Within PBEsol, In₂O₃ in P3₁21 (remark: doubtful: the gap is so narrow that the bands may be inverted) is found to have a directionally averaged hole effective mass (harmonic mean) of 1.960 m0.
Within PBEsol, In₅AlP₃As₃ in P3m1 is found to have a directionally averaged hole effective mass (harmonic mean) of 0.075 m0, a polycrystalline shear modulus in the Voigt-Reuss-Hill approximation of 31.37 GPa, a VRH Young's modulus of 80.84 GPa, an elastic tensor component C11 of 112.2 GPa and an elastic tensor component C12 of 42.83 GPa.
Within revTPSS, Al3PAs2 in P3m1 (+1.5% biaxial strain in the (11-20) plane) is found to have a directionally averaged hole effective mass (harmonic mean) of 0.302 m0.
Tl₂CdSnTe₄ in I-42m (+1.5% [110] uniaxial strain) was studied in LDA, where its directionally averaged hole effective mass (harmonic mean) equals 0.459 m0.
Within mBJ, Pb₂SnTiO₆ in P4/mmm (remark: doubtful) is found to have a directionally averaged hole effective mass (harmonic mean) of 0.595 m0.
Zr6TiGeO16 in C2 (-3.6% biaxial strain in the (001) plane, other dimensions held) was studied in r²SCAN, where its directionally averaged hole effective mass (harmonic mean) equals 1.820 m0 and its mean in-plane stress σ∥ (positive = tensile) equals -20.45 GPa.
Ge2SiN4 in Imma (+1.8% shear strain between [001] and [100]) was studied in PBEsol (remark: doubtful), where its directionally averaged hole effective mass (harmonic mean) equals 0.924 m0.
Within BLYP, 15R-SiC (biaxially strained by +1.5% in the (0001) plane) is found to have a directionally averaged hole effective mass (harmonic mean) of 0.524 m0. In experiments on unstrained SiC (4H, P63mc), the hole mass is 1 m_e (300 K).
Sc3In2AlN6 in C2/m (+3% biaxial strain in the (001) plane, other dimensions held) was studied in LDA, where its directionally averaged hole effective mass (harmonic mean) equals 0.604 m0.
Al₃P₂As in I-4m2 was studied in LDA, where its directionally averaged hole effective mass (harmonic mean) equals 0.306 m0, its polycrystalline shear modulus in the Voigt-Reuss-Hill approximation equals 44.87 GPa, its VRH Young's modulus equals 114.4 GPa, its elastic tensor component C11 equals 153.9 GPa and its elastic tensor component C12 equals 36.02 GPa.
A sheet of Hf₂ZrS₅Se was studied in PBEsol, where its directionally averaged hole effective mass (harmonic mean) equals 0.227 m0.
SnSi₅C₆ in P3m1 (biaxially strained by +2.25% in the (0001) plane) was studied in GLLB-SC, where its directionally averaged hole effective mass (harmonic mean) equals 0.673 m0.
A sheet of Mo₂SSe₃ (in-plane εxx = εyy = -1.5%) was studied in PBE, where its directionally averaged hole effective mass (harmonic mean) equals 0.657 m0.
Within LDA, ScIn2Ga3N6 in P31m (remark: doubtful) is found to have a directionally averaged hole effective mass (harmonic mean) of 2.433 m0.
Within r²SCAN, a sheet of Sc₂BiSbSe₄Te₂ (in-plane εxx = εyy = +1%) is found to have a directionally averaged hole effective mass (harmonic mean) of 0.420 m0.
Within LDA, CsRbTeI₆ in F-43m (+1.5% [001] uniaxial strain) (remark: doubtful) is found to have a directionally averaged hole effective mass (harmonic mean) of 0.677 m0.
Within PBE+D3, B₂NP in Cmm2 is found to have a directionally averaged hole effective mass (harmonic mean) of 0.467 m0.
B₂AlP₂Sb in P3m1 was studied in PBE, where its directionally averaged hole effective mass (harmonic mean) equals 0.278 m0, its polycrystalline shear modulus in the Voigt-Reuss-Hill approximation equals 70.27 GPa, its VRH Young's modulus equals 170.6 GPa, its elastic tensor component C11 equals 195.7 GPa and its elastic tensor component C12 equals 45.72 GPa.
SnGe2SiO8 in C2/m (+3% biaxial strain in the (001) plane) was studied in r2SCAN+D3(BJ), where its directionally averaged hole effective mass (harmonic mean) equals 1.540 m0.
Zn₂SSe in P3m1 (biaxially strained by +3% in the (0001) plane) was studied in PBEsol, where its directionally averaged hole effective mass (harmonic mean) equals 0.308 m0, its strain energy equals 15.19 meV/atom and its mean in-plane stress σ∥ (positive = tensile) equals 3.890 GPa.
Ag₃Cu₂Cl₅ in C2/m was studied in LDA (remark: doubtful), where its directionally averaged hole effective mass (harmonic mean) equals 1.822 m0.
Within PBE, Hg3Zn5S8 in Pm (+3% uniaxial strain along [010], other dimensions held) is found to have a directionally averaged hole effective mass (harmonic mean) of 0.337 m0.
Within revPBE, Sc₂AlN₃ in C2/m is found to have a directionally averaged hole effective mass (harmonic mean) of 0.420 m0.
Within PBEsol, HfWO₅ in Pmc2₁ (fixed TiWO₅ cell) (remark: doubtful) is found to have a directionally averaged hole effective mass (harmonic mean) of 4.209 m0.
Within LAK, SnSi₄C₅ in R3m is found to have a directionally averaged hole effective mass (harmonic mean) of 0.625 m0.
Within LDA, Sn₃N₄ in I-43d (remark: doubtful) is found to have a directionally averaged hole effective mass (harmonic mean) of 1.042 m0.
Within PBE, K3NaS2O8 in P-3m1 (at 7.5 GPa) (remark: doubtful) is found to have a directionally averaged hole effective mass (harmonic mean) of 3.605 m0.
Within PW91, MgNiO₂ in Fd-3m is found to have a directionally averaged hole effective mass (harmonic mean) of 1.633 m0 and a largest single-site spin moment (m_max) of 1.546 μB.
InGa₃Se₂S₂ in P3m1 was studied in PBE+D3(BJ), where its directionally averaged hole effective mass (harmonic mean) equals 0.277 m0.
Within LDA, Y₂O₃ in P2₁/m is found to have a directionally averaged hole effective mass (harmonic mean) of 1.159 m0.
BaCaTi₂O₆ in Amm2 (biaxially strained by -1% in the (001) plane) was studied in r²SCAN, where its directionally averaged hole effective mass (harmonic mean) equals 1.290 m0, its strain energy equals 3.185 meV/atom and its mean in-plane stress σ∥ (positive = tensile) equals -3.866 GPa.
Within GLLB-SC, ZrWO₅ in Pm (biaxially strained by -1% in the (001) plane) is found to have a directionally averaged hole effective mass (harmonic mean) of 2.189 m0.